Calculated properties

Calculations on the reaction O-H* + ZrCl4 → O-ZrCl3* + HCl (first ligand exchange) on 2×1-reconstructed silicon (100) surface with each dimer capped by one OH and one H, every OH at the same end along the row (in-plane supercell area of 1.18 nm²) with HSE06-D3(BJ)//r2SCAN+rVV10 (remark: not checked against measurements) yield an E_ads before reaction (negative = bound) of -1.37 eV, a reaction energy with reactants and products at infinite separation of -0.65 eV, an energy change on going from infinitely separated reactants to surface-bound products, before any desorb of -0.80 eV and a ΔE_des (gaseous product) of 0.16 eV.